Computed values

## Ag2MgSnS4 (space group P-42m)
r²SCAN results
Sn–S nearest-neighbor distance: 2.42 Å
Mg–S nearest-neighbor distance: 2.46 Å
Ag–S nearest-neighbor distance: 2.55 Å